When a C dangling bond (backed by three Si, a C adatom over a second-layer C) with added NH2 near the interface of SiO2 on the polar faces of 4H-SiC (0.4 Å into the amorphous SiO2 from interface 1, the Si face, (0001), of 4H-SiC against SiO2) is calculated with HSE06 (remark: one site in one model; shallow levels aren't counted; a lower structure may be missing; the passivant also bonds to other atoms; the defect moves or rebonds away from this site; its depth differs with its charge), the stable charge with the Fermi level at the VBM of 4H-SiC is 2 e and the stable charge with the Fermi level at the CBM of 4H-SiC is 0.00 e.